Q: What does B3LYP-D4/C-PCM with 12 explicit outer waters give for Al(C₂H₇O₇P₂)(H₂O)₄²⁺ (aq) (octahedral, singlet, ligand bound by 2 phosphoryl O, protonated at alcohol O and phosphoryl O ×3; ligand, in any protonation state: 1-hydroxyethane-1,1-diphosphonate)?
A: The mean length of the Al–O bonds to the ligand's phosphoryl donors is 1.887 Å, the average Al–OH₂ bond length is 1.922 Å, the number of hydrogen bonds donated to outer-sphere water molecules is 11 and the number of hydrogen bonds accepted from outer-sphere water molecules is 5.